| Compound | Space group | Case | Method | Remark | Formation energy [eV] |
|---|---|---|---|---|---|
| ordered In₀.₄Ga₀.₄Al₀.₂P | Cm | neutral interstitial Cu atom, 30-atom supercell, referenced to the pure elements | PBE+D3 | doubtful: it includes the strain energy of another functional's geometry | 2.4 |